DFT results

Compound & Symmetry & Theory & Result \\
\hline
Y-Pt-Al compound Y$_2$Pt$_3$Al$_9$ & C2/c & DFT (r2SCAN) & elastic constant (C46) 3.1 GPa \\
Rb$_4$NaCr$_3$Br$_{12}$ (rubidium sodium chromium bromide) & Im$\bar{3}$m & r2SCAN+U+rVV10 & calculated whole band gap of the insulating spin 3.97 eV \\
RaCuAs (radium copper arsenide) & P6$_3$/mmc & hybrid DFT (HSE06) & calculated band gap 0.15 eV \\
Mg$_2$Rh$_2$Si (magnesium rhodium silicide) & P4/mbm & DFT (r2SCAN) & permittivity at 633 nm (ε1) 6.6; permittivity at 633 nm (ε2) 15 \\